[DFT-r2SCAN] monoclinic GeP4SiZn2 [Pc], (010) in-plane biaxial strain of +3.6%: unit-cell parameter a = 6.474 angstrom, lattice parameter b = 6.405 angstrom, lattice constant c = 10.21 angstrom, calculated density = 3.606 g/cm^3, average nearest-neighbour interatomic distance = 2.310 angstrom, d_min(Ge–first shell) = 2.338 angstrom
[PET-OMat-S (machine-learned potential)] trigonal Al2GaInN4 [P3m1]: E_form = -0.77 eV per atom